Calculated properties

We ran TM on the (11-20) rhombohedral La2SbSe surface (space group R-3m) (8.9-Å-thick slab) and found that its density of states within about 0.2 eV of the Fermi energy is 0.551 states/eV per atom.
We ran LDA on a slab model of the (11-20) surface of Au2InSn (film thickness ~8 Å, plane indexed on the ordered lattice, Bi replacing the outermost In atoms) and found that its WF is 4.34 eV.
When the (110) cubic NaSrAs surface (space group F-43m) (7.6-Å-thick slab) is calculated with HSE06, the theoretical direct band gap is 1.297 eV.
We ran LDA on hexagonal Mg2Sc3Ni3 (space group P63/mcm) and found that its density of states within about 0.4 eV of the Fermi energy is 0.810 states/eV per atom.
When monoclinic Cd3Zn3S2Se4 (space group Pm) is calculated with PBEsol, the CBM effective mass is 0.09 m₀.
We ran HSE06 on a slab model of the (100) surface of Ca4GeS5 (film thickness ~9 Å, plane indexed on the ordered lattice, Cd replacing the outermost Ca atoms) and found that its theoretical bandgap is 2.09 eV.
We ran PBEsol+DMFT on lithium at the molybdenum position in A15 Mo3Pt (space group Pm-3n) (on 1 of 24 sublattice sites) and found that its long-time d-shell moment in the paramagnet (maximum over sites) is 0.169 Bohr magnetons and its largest instantaneous d-shell magnetic moment is 1.812 Bohr magnetons.
When the (010) surface of AgCuAu2Sn2 (space group Cmme) (6.6 Å film) is calculated with HSE06, the theoretical bandgap is 0.00 eV.
When Hf6CN (space group P312) is calculated with SevenNet-l3i5 (machine-learned potential), the incompressibility is 115 GPa.
We ran PBEsol on a (111) film of Ti6In2N (about 10 Å thick (on the ordered crystal's own axes), with Al for the outermost In) and found that its density of states within about 0.2 eV of the Fermi energy is 1.200 states/eV per atom, its spin polarization near the Fermi level is 13.07 % and its highest spin magnetic moment among all atomic sites is 0.468 Bohr magnetons.
When a neutral Cu-on-Ga antisite (site 3 of 3) in Sr2IrCu3Ga4 (space group P-4m2) (30-atom cell) is calculated with LDA, the density of states within about 0.4 eV of the Fermi energy is 0.490 states/eV per atom.
When the (001) orthorhombic Mn6Co5Ni surface (space group Immm) (6.0-Å-thick slab) is calculated with PBEsol, the net spin moment is 1.97 μB/atom.
When the (10-10) surface of Hf2VN3 (space group P-3m1) (5.4 Å film) is calculated with optB88-vdW (remark: doubtful), the density of states within about 0.2 eV of the Fermi energy is 0.403 states/eV per atom.
We ran MS1 on cubic MgNbOsGa (space group F-43m) and found that its harmonic mean of the directional hole effective masses is 0.446 m₀.
When the (11-20) rhombohedral ordered MgS0.5Te0.5 surface (space group R3m) (12.8-Å-thick slab) is calculated with PBEsol, the surface energy σ is 0.34 J m⁻².
When hexagonal NiCl2 (space group P63mc) is calculated with TASK, the net spin moment is 0.67 μB/atom.
When trigonal Yb2GdIn3 (space group P-3m1) is calculated with PET-OMat-S (machine-learned potential), the E_f is -0.47 eV per atom.
When Sr2In3 (space group Fdd2) is calculated with HSE06, the density of states within about 0.4 eV of the Fermi energy is 0.432 states/eV per atom.
When InRhO3 perovskite is calculated with PBEsol, the E_f is -1.15 eV per atom.
We ran MACE-MPA-0 (machine-learned potential) on the (10-11) rhombohedral Nb3N2 surface (space group R-3c) (6.5-Å-thick slab) and found that its surface energy σ is 2.25 J m⁻².
When K2MnH6 (space group Fm-3m) is calculated with r²SCAN, the E_f is -0.22 eV per atom.
We ran r²SCAN on manganese at the vanadium position in MAX-phase V2GaC (on 1 of 16 sublattice sites) and found that its a is 2.920 Å, its unit-cell edge length c is 12.76 Å, its mean dopant–neighbour distance over the 3 closest atoms is 2.040 Å and its atomic volume change ΔΩ/Ω0 is 0.088 %.
When orthorhombic Sc2GaAlAs4 (space group Amm2) is calculated with PBEsol (remark: doubtful), the static dielectric constant ε0 is 14.5.
We ran SevenNet-0 (machine-learned potential) on the (010) monoclinic PtNi3Si4 surface (space group P21/m) (8.5-Å-thick slab) and found that its surface energy σ is 1.26 J m⁻².
When a neutral As-on-In antisite (site 2 of 3) in In3Al5PAs7 (space group Pm) (32-atom cell, from the pure elements) is calculated with LDA (remark: doubtful: it includes the strain energy of another functional's geometry), the ΔEf is 1.64 eV.
When indium at the tungsten position in trigonal WMo3Se7Te (space group P3m1) (on 1 of 4 sublattice sites) is calculated with r2SCAN+D3(BJ), the ΔE_sub is 4.12 eV.
We ran HSE06 on trigonal WMo3SSe7 (space group P3m1) and found that its theoretical maximum bandgap in the neighbourhood of the Fermi energy is 1.031 eV and its theoretical occupied-unoccupied gap is 1.031 eV.
When the (0001) rhombohedral Nb3W surface (space group R-3m) (4.6-Å-thick slab) is calculated with r²SCAN, the ⟨dNN⟩ is 2.546 Å, the slab thickness between the outermost nuclei is 3.345 Å and the shortest interatomic distance is 2.365 Å.
We ran r²SCAN on TaNb2W8 (space group C2/m) and found that its E_f is -0.07 eV per atom.
When a neutral Zn-on-Mg antisite (site 1 of 2) in Mg2Cd3Zn3O8 (space group Pm) (32-atom cell) is calculated with GW (G0W0@r2SCAN), the theoretical maximum bandgap in the neighbourhood of the Fermi energy is 1.636 eV and the theoretical occupied-unoccupied gap is 1.636 eV.
When δ-Pd2Al3 (space group P-3m1) is calculated with r2SCAN+rVV10, the density of states within about 0.4 eV of the Fermi energy is 0.220 states/eV per atom.
When tetragonal Ag9Ga2Sn16 (space group I4mm) (middle dopant pair) is calculated with r²SCAN, the density of states within about 0.4 eV of the Fermi energy is 0.379 states/eV per atom.